Simulation summary

| compound | space group | system | theory | result |
|---|---|---|---|---|
| LiPO2H2 | C2/m | atomically thin sheet, 2-layer-thick film | PBE+D3(BJ) | valence band maximum below the vacuum level 6.3 eV |
| ordered BaZr0.5Ti0.5O3 | Fm-3m | - | DFT-PBEsol | density 6.261 g/cc; average distance from each atom to its closest neighbor 2.170 Å; cell parameter a 8.147 Å; mean bond length at the Ti site for 6-fold coordination 1.977 Å; mean bond length at the Zr site for 6-fold coordination 2.096 Å |